Simulation summary

Task: estimate the GGA-PBEsol result for the band of the symmetric C-H stretch of CH3 bonded to Ge (one mode per cell) at the reacting site after the step GeH3CH3(g) → GeH2CH3* + H* (at the two atoms of one dimer (bare Si and bare Si)) on clean Si(001)-2×1 (2.4 nm² cell) (remark: the product may have lower forms).
Answer: mean length of the stretching bonds 1.102 Å

Task: estimate the rev-vdW-DF2 result for the band of the O-H stretch of weakly hydrogen-bonded OH bonded to two Hf (the higher in wavenumber of 2 such; one mode per cell) at the reacting site before the step O-HfCl3* + H2O → O-HfCl2(OH)* + HCl (earlier: HfCl4 binds at O-H and loses Cl as HCl) on amorphous HfO2 surface model (OH coverage = 6.7 nm⁻²) (A_cell = 1.2 nm²) (remark: one small patch, and a learned potential made the glass).
Answer: mean length of the stretching bonds 0.976 Å

Task: estimate the GGA-PBEsol result for the band of the antisymmetric C-H stretch of CH2 bonded to two C (mixed with the antisymmetric C-H stretch of CH3 bonded to C; antisymmetric C-H stretch of CH2 bonded to C and Si; one mode per cell) at the reacting site after the step O-H* + Si(nPr)(OMe)3 → O-Si(nPr)(OMe)2* + MeOH on alpha-cristobalite SiO2 (101) surface carrying 4.9 × 10¹⁴ single silanols/cm² (A_cell = 1.6 nm²) (remark: the product may have lower forms).
Answer: mean length of the stretching bonds 1.105 Å

Q: What does GGA-PBEsol give for the band of the antisymmetric C-H stretch of CH2 bonded to C and S (mixed with the antisymmetric C-H stretch of CH3 bonded to C; one mode per cell) at the reacting site after the step EtSH → SEt* + H* (EtSH dissociates at a bond to H) on bare W(110) (1.1 nm² cell) (remark: the product may have lower forms)?
A: The mean length of the stretching bonds is 1.103 Å.

Q: What does r2SCAN+rVV10 give for the band of the Al-N stretch of NH2 bonded to Al (the higher in wavenumber of 2 such; one mode per cell) at the reacting site before the step N-H* + HfCl4 → N-HfCl3* + HCl on AlN(10-10) passivated with one NH2 group on every outermost Al and one H atom on every outermost N (A_cell = 0.9 nm²)?
A: The mean length of the stretching bonds is 1.829 Å and the Cartesian force constant between the bond's two atoms (along the bond) is 15.4 eV/Å².

Q: What does r2SCAN+rVV10 give for the band of the Si-O stretch of O bonded to three La and Si (mixed with the rock of CH3 bonded to Si; skeletal bend at La bonded to six O; the lower in wavenumber of 2 such; one mode per cell) at the reacting site after the step SiMe3(NMe2) → SiMe3* + NMe2* on pristine hexagonal La2O3(0001) (A_cell = 1.2 nm²) (remark: the product may have lower forms)?
A: The mean length of the stretching bonds is 1.652 Å, the Cartesian force constant between the bond's two atoms (along the bond) is 22.8 eV/Å² and the share of the named motion in the band is 39 %.

Q: What does r2SCAN+rVV10 give for the band of the Zn-C stretch of CH2 bonded to C and Zn (one mode per cell) at the reacting site after the step ZnEt2 → ZnEt* + Et* on clean Ir(111) surface (A_cell = 1.0 nm²) (remark: the product may have lower forms)?
A: The mean length of the stretching bonds is 1.954 Å.

Q: What does rev-vdW-DF2 give for the band of the Ge-S stretch of SH bonded to Ge and Hf (one mode per cell) at the reacting site after the step S-H* + HfCl4 → S-HfCl3* + HCl on dimerized Ge(100)-(2×1) slab with one Ge–SH and one Ge–H bond per dimer (all Ge–SH on the same side of the row) (A_cell = 1.3 nm²) (remark: the product may have lower forms)?
A: The mean length of the stretching bonds is 2.357 Å.

Task: estimate the rev-vdW-DF2 result for the band of the Hf-O stretch of O bonded to Hf and Zr (one mode per cell) at the reacting site after the step O-HfCl3* + H2O → O-HfCl2(OH)* + HCl (earlier: HfCl4 binds at O-H and loses Cl as HCl) on hydroxyl-covered monoclinic ZrO2(-111) with 4.5 bridged OH groups per nm² (A_cell = 1.3 nm²) (remark: the product may have lower forms).
Answer: mean length of the stretching bonds 1.927 Å

Q: What does GGA-PBEsol give for the band of the B-F stretch of F bonded to B (one mode per cell) at the reacting site before the step F* + BF2* → BF3 (earlier: BF3 dissociates at its bond to F) on clean Mo(110) surface (A_cell = 1.1 nm²)?
A: The mean length of the stretching bonds is 1.332 Å.

Q: What does GGA-PBEsol give for the band of the symmetric Ni-Cl stretch of Cl bonded to three Ni (mixed with the motion of the slab's own bonds; one mode per cell) at the reacting site after the step MoO2Cl2 → MoO2Cl* + Cl* on bare Ni(111) (0.8 nm² cell) (remark: the product may have lower forms)?
A: The mean length of the stretching bonds is 2.232 Å.

Q: What does r2SCAN+rVV10 give for the band of the symmetric Pt-O stretch of O bonded to three Pt (one mode per cell) at the reacting site after the step MoO2Cl2 → MoOCl2* + O* on clean Pt(111) surface (A_cell = 1.1 nm²) (remark: the product may have lower forms)?
A: The mean length of the stretching bonds is 2.035 Å and the Cartesian force constant between the bond's two atoms (along the bond) is 8.1 eV/Å².

Task: estimate the GGA-PBEsol result for the band of the symmetric Ru-O stretch of O bonded to three Ru (the higher in wavenumber of 2 such; one mode per cell) at the reacting site after the step RuO4 → RuO3* + O* on clean Ru(0001) surface (A_cell = 1.0 nm²) (remark: the product may have lower forms).
Answer: mean length of the stretching bonds 1.975 Å

Q: What does GGA-PBEsol give for the band of the O-H stretch of hydrogen-bonded OH bonded to Hf (one mode per cell) at the reacting site after the step O-H* + O-Hf(OH)3* → (O)2Hf(OH)2* + H2O (earlier: HfCl4 binds at O-H and loses Cl as HCl, then H2O replaces the grafted group's Cl with OH, releasing HCl (three times)) on hydroxylated α-Al2O3(0001) surface with 15.3 bridging OH groups per nm² (A_cell = 1.4 nm²) (remark: the product may have lower forms)?
A: The mean length of the stretching bonds is 0.982 Å.

Task: estimate the r2SCAN+rVV10 result for the band of the antisymmetric C-H stretch of CH3 bonded to N (the higher in wavenumber of 2 such; 2 modes per cell) at the reacting site before the step N-Hf(NH2)(NMe2)2* + NH3 → N-Hf(NH2)2(NMe2)* + HNMe2 (earlier: Hf(NMe2)4 binds at N-H and loses NMe2 as HNMe2, then NH3 replaces the grafted group's NMe2 with NH2, releasing HNMe2) on β-Si3N4(0001) surface terminated with 6.0 NH2 and 6.0 NH per nm² (A_cell = 1.5 nm²).
Answer: mean length of the stretching bonds 1.095 Å and Cartesian force constant between the bond's two atoms (along the bond) 29.3 eV/Å²

Task: estimate the r2SCAN+rVV10 result for the band of the Ga-O stretch of OH bonded to Ga and Hf (mixed with the Hf-O stretch of OH bonded to Ga and Hf; one mode per cell) at the reacting site after the step O-HfCl3* + H2O → O-HfCl2(OH)* + HCl (earlier: HfCl4 binds at O-H and loses Cl as HCl) on amorphous InGaZnO4 surface model (OH coverage = 6.9 nm⁻²) (A_cell = 1.2 nm²) (remark: one small patch, and a learned potential made the glass; other bonds also changed, which the equation doesn't show; the product may have lower forms).
Answer: mean length of the stretching bonds 1.977 Å and Cartesian force constant between the bond's two atoms (along the bond) 5.7 eV/Å²

Q: What does r2SCAN+rVV10 give for the band of the O-H stretch of weakly hydrogen-bonded OH bonded to three Zn (one mode per cell) at the reacting site after the step O-H* + SiMe3(NMe2) → O-SiMe3* + HNMe2 on hydroxylated wurtzite ZnO(0001) (5.6 bridging OH/nm²) (A_cell = 1.1 nm²) (remark: the slab has an unscreened polarization field; the product may have lower forms)?
A: The mean length of the stretching bonds is 0.961 Å, the Cartesian force constant between the bond's two atoms (along the bond) is 50.0 eV/Å² and the hydrogen-bond length from H to C is 2.54 Å.